Calculated properties

Compound & Symmetry & Functional & Remark & ΔH$_{mix}$ relative to InGa$_3$Sb$_4$ (Pmm2) and InAl$_3$Sb$_4$ (Pmm2) [meV per atom] \\
\hline
ordered In$_{0.25}$Al$_{0.5}$Ga$_{0.25}$Sb & No. 25 & hybrid DFT (HSE06) & doubtful: it includes the strain energy of another functional's geometry & -0.378 \\